With DFT (PBEsol), we obtain for HfZr2Ti2N5 (R3m, no. 160) a unit cell dimension a of 3.119 Å, a c lattice constant of 38.21 Å, a mass density of 8.149 g cm⁻³, an average distance from each atom to its closest neighbor of 2.191 Å, a shortest N–X distance (X in the first shell) of 2.137 Å and a maximum distance from N to its first-shell neighbors of 2.280 Å.